Computed values

## the gas-phase ion-pair formation e⁻ + PdCl2(PMe3) → PdCl2⁻ + PMe3⁺ + e⁻
B2GP-PLYP-D3(BJ)//ωB97X-D3(BJ) results
remark: not checked against measurements
thermochemical reaction threshold ΔE(0 K): 7.00 eV

## the gas-phase dissociative electron attachment e⁻ + SbFCl2 → SbFCl + Cl⁻
PBE0-D3(BJ)//ωB97X-D3(BJ) results
remark: not checked against measurements
thermochemical reaction threshold ΔE(0 K): -0.04 eV

## gas-phase dissociative ionization e⁻ + AlF3(NHMe2) → AlF2(NHMe2)⁺ + F + 2 e⁻
ωB97M-V//ωB97X-D3(BJ) results
remark: not checked against measurements
thermochemical reaction threshold ΔE(0 K): 13.12 eV

## gas-phase dissociative electron attachment e⁻ + Te(SiMe3)Cl → TeCl + SiMe3⁻
CCSD(T)//ωB97X-D3(BJ) results
remark: not checked against measurements
thermochemical reaction threshold ΔE(0 K): 1.93 eV

## gas-phase ion-pair formation e⁻ + Ti(OMe)3 → Ti(OMe)2⁺ + OCH3⁻ + e⁻
CCSD(T)//ωB97X-D3(BJ) results
remark: not checked against measurements
thermochemical reaction threshold ΔE(0 K): 9.66 eV

## gas-phase dissociative ionization e⁻ + ZrEtCl2 → ZrEtCl + Cl⁺ + 2 e⁻
r2SCAN-D4//ωB97X-D3(BJ) results
remark: not checked against measurements; a ground state's spin is unsure
thermochemical reaction threshold ΔE(0 K): 18.39 eV

## gas-phase reaction e + MoH2F3 → MoH2F2 + F⁺ + 2e
CCSD(T)//ωB97X-D3(BJ) results
remark: not checked against measurements; a ground state's spin is unsure
thermochemical reaction threshold ΔE(0 K): 21.71 eV

## reaction TaS(g) + e⁻ → Ta⁺(g) + S⁻(g) + e⁻
ωB97M-V//ωB97X-D3(BJ) results
remark: not checked against measurements; a ground state's spin is unsure; an atom's spin-orbit lowering may be too small
thermochemical reaction threshold ΔE(0 K): 10.81 eV